First-principles data

DD-r2SCAN run on monoclinic HfO2 in P21/c, C on O's site, on the O site with 3 Hf neighbours at a mean 2.08 Å, net spin 0 μB at charge +2 and 1 μB at charge +1, in a metastable form at charge +2 (remark: one charge is never the lowest (negative U); the spin is unsure; a lower electronic state was found; the host also self-traps holes; such values missed their lab check) finished: photon energy of vertical emission on hole capture at charge +1, if radiative = 1.79 eV, vertical photoionisation energy for hole release from charge state +2 = 4.36 eV